## MgCd2(PO4)2 (P-1, #2)
HSE results
computed band gap: 4.8 eV

## Rh2CoAl (Fm-3m, #225)
HSE results
computed band gap: 0.0 eV

## ZrGe (Cmcm, #63)
HSE results
computed band gap: 0.0 eV
measured: ZrGe (Pnma): band gap = 0 eV (metallic, no gap)

## Rb3Ag2HgF9 (P-3m1, #164)
HSE results
computed band gap: 0.1 eV

## Na3NpSb2Se6 (C2/m, #12)
HSE results
computed band gap: 2.0 eV

## La3Ni2RhSn3 (P-62m, #189)
HSE results
computed band gap: 0.0 eV

## Gd4Cr4O11 (P1, #1)
HSE results
computed band gap: 2.6 eV

## Lu3Ni5O12 (Ia-3d)
HSE results
computed band gap: 1.8 eV